Simulation summary

## CoPt3Al6 [P3m1], +1.6% biaxial strain in the (0001) plane
EAM (force field) results
atomic volume: 16.2 A^3/atom

## trigonal Ga3AlP4 [P3m1]
MACE-MPA-0 (machine-learned potential) results
atomic volume: 21.0 A^3/atom

## orthorhombic NbOS [Cmmm]
GGA-PBE results
atomic volume: 15.6 A^3/atom

## GaInN2 [Pm]
GGA-PBEsol results
atomic volume: 11.2 A^3/atom